Calculated properties

Q: What does r2SCAN give for AuCuPdZn [F$\bar{4}$3m, #216]?
A: The ε′(633 nm) is -9.6 and the imaginary relative permittivity (2nk) at 633 nm is 8.9.

Q: What does r2SCAN give for AsNbZr [Pmmn, #59]?
A: The ε′(633 nm) is 3.3 and the imaginary relative permittivity (2nk) at 633 nm is 22.

Q: What does r2SCAN give for Bi$_{2}$FeSc$_{6}$ [P$\bar{6}$2m, #189]?
A: The ε′(633 nm) is 3.4 and the imaginary relative permittivity (2nk) at 633 nm is 15.

Q: What does r2SCAN give for LaRh2Sn [R-3m]?
A: The ε′(633 nm) is 1.9 and the imaginary relative permittivity (2nk) at 633 nm is 22.

Q: What does r2SCAN+rVV10 give for Ba2Pd3InSb4 [P-4m2]?
A: The ε′(633 nm) is 1.8 and the imaginary relative permittivity (2nk) at 633 nm is 11.

Task: estimate the r2SCAN+rVV10 result for PtRhTe4 [P2/m].
Answer: ε′(633 nm) -0.12 and imaginary relative permittivity (2nk) at 633 nm 25

Q: What does r2SCAN+rVV10 give for FrPPt [P2$_{1}$/c, #14]?
A: The ε′(633 nm) is 3.7 and the imaginary relative permittivity (2nk) at 633 nm is 8.9.

Task: estimate the r2SCAN result for Co3Pt [Cmmm].
Answer: ε′(633 nm) -8.1 and imaginary relative permittivity (2nk) at 633 nm 23

Q: What does r2SCAN give for CsMn(CN)3 [Fm-3m]?
A: The ε′(633 nm) is 2.4 and the imaginary relative permittivity (2nk) at 633 nm is 0.25.

Q: What does r2SCAN give for Y2MgAg5 [I4/mmm]?
A: The ε′(633 nm) is -6.5 and the imaginary relative permittivity (2nk) at 633 nm is 12.

Q: What does r2SCAN give for CoSi$_{2}$Tm [Cmcm, #63]?
A: The ε′(633 nm) is 0.74 and the imaginary relative permittivity (2nk) at 633 nm is 11.

Q: What does r2SCAN give for Au$_{3}$Ca$_{3}$Mg [Cmcm, #63]?
A: The ε′(633 nm) is -10 and the imaginary relative permittivity (2nk) at 633 nm is 9.5.

Q: What does r2SCAN give for Ga$_{2}$NbPt [P4/mmm, #123]?
A: The ε′(633 nm) is 5.7 and the imaginary relative permittivity (2nk) at 633 nm is 19.

Task: estimate the r2SCAN result for HfNbZn$_{2}$ [P4/mmm, #123].
Answer: ε′(633 nm) 1.5 and imaginary relative permittivity (2nk) at 633 nm 14

Q: What does r2SCAN give for As$_{4}$La$_{2}$NiPd$_{3}$ [P$\bar{4}$m2, #115]?
A: The ε′(633 nm) is 3.2 and the imaginary relative permittivity (2nk) at 633 nm is 13.

Task: estimate the r2SCAN result for AuSr$_{2}$ [Pnnm, #58].
Answer: ε′(633 nm) -9.5 and imaginary relative permittivity (2nk) at 633 nm 10